Computed values

tetragonal Sr2GaTaO6 (strontium gallium tantalate) [I4/m, No. 87], Vac_Ta by r2SCAN with HSE06 band edges -> charge-state transition level (5-/4-) referenced to the VBM 1.98 eV, charge-state transition level (5-/4-) under the CBM 3.69 eV